Computed values

We ran r2SCAN0 on beryllium chloride (BeCl2) (space group I213) and found that its computed smallest direct gap is 9.25 eV and its calculated density is 0.56 g/cm3. Experiment gives BeCl2 (phase not stated) a density of 1.899 g/cm³ (298 K).
When Mg(IO3)2 (space group P21) is calculated with diffusion Monte Carlo on cohesion (with LDA's fixed nodes), the DMC cohesive energy is 3.20 eV/atom.
When LaMnO4(OH)2 (space group F222) is calculated with DFT-r2SCAN, the E_f is -1.76 eV/atom.
We ran HSEsol on cesium magnesium bromide (CsMgBr3) (space group P63/mmc) and found that its computed band gap Eg is 5.33 eV.
We ran DFT-r2SCAN on Zn2Ni3MnO8 (space group R-3m) and found that its calculated density is 5.85 g/cm3, its formation energy ΔEcp relative to the most competing phases is 9 meV/atom, its cohesive energy of the solid is 4.56 eV/atom and its DOS(EF) is 0.30 per eV per atom.
We ran DFT-PBE on Sr3Cr2H2O5 (space group I4/mmm) and found that its average volume per atom is 13.3 Å^3/atom.
We ran DFT-r2SCAN on Y2MnFeO6 (space group P21/c) (remark: the magnetic order is undecided) and found that its largest site-resolved magnetic moment is 3.76 μB, its saturation magnetization is 0.10 T, its magnitude of the spin polarisation of the Fermi-level density of states is 100 % and its energy of the lowest non-ferromagnetic order relative to the ferromagnetic state is -134.3 meV per magnetic atom.
We ran DFT-r2SCAN on tricalcium magnesium disilicate (Ca3MgSi2O8) (space group C2/c) and found that its E_f is -3.25 eV/atom. When Ca3MgSi2O8 (P21/c) is measured, the formation enthalpy is -4564.3 kJ/mol, or -3.379 eV/atom (298 K).